Calculated properties

r2SCAN+rVV10 gives BaPtAuSb2 (P21/m) a cell volume per atom of 25 Å³ per atom. DFT-r2SCAN gives Ta4Ag3Al4C2 (P-3m1) a cell volume per atom of 15 Å³ per atom. DFT-r2SCAN gives Na3MgAlSnO6 (C2) a cell volume per atom of 11 Å³ per atom. r2SCAN+U+rVV10 predicts that TiSnF8 (P21) has a cell volume per atom of 15 Å³ per atom. DFT-r2SCAN predicts that Pa3Co3Sb4 (I-43d) has a cell volume per atom of 20 Å³ per atom. DFT-r2SCAN predicts that Li4OBrCl (P4/nmm) has a cell volume per atom of 14 Å³ per atom. DFT-r2SCAN predicts that C14 LuTc2 has a cell volume per atom of 18 Å³ per atom. DFT-r2SCAN gives NiCu4Zn (C2) a cell volume per atom of 12 Å³ per atom. DFT-r2SCAN predicts that TiPt5Al (P4/mmm) has a cell volume per atom of 16 Å³ per atom. r2SCAN+rVV10 predicts that BiMg3Al5Te9 (P1) has a cell volume per atom of 32 Å³ per atom. r2SCAN+U gives CaFe4O7 (P-3) a cell volume per atom of 11 Å³ per atom. DFT-HSE06 predicts that Si6P2S9 (P-43m) has a cell volume per atom of 28 Å³ per atom.